First-principles data

- Al (aluminum) (Fm$\bar{3}$m, no. 225), one-dimensional strain normal to (100), laterally clamped: DFT-r2SCAN distance between the Al-Al neighbours that the load stretches most (at 0% tensile strain) 2.820 Å, distance between the Al-Al neighbours that the load stretches most (at 1.2% tensile strain) 2.837 Å, distance between the Al-Al neighbours that the load stretches most (at 3% tensile strain) 2.863 Å, distance between the Al-Al neighbours that the load stretches most (at 6% tensile strain) 2.906 Å, distance between the Al-Al neighbours that the load stretches most (at 9% tensile strain) 2.950 Å, distance between the Al-Al neighbours that the load stretches most (at 12% tensile strain) 2.994 Å